## gaseous As(NEt2)2(OH), name: bis(diethylamino)(hydroxy)arsine
ωB97X-D3(BJ) results
Hirshfeld charge on As: 0.35 e
least positive Hirshfeld charge on one diethylamido ligand: -0.10 e
most positive Hirshfeld charge on one diethylamido ligand: -0.08 e
OH group charge (Hirshfeld): -0.17 e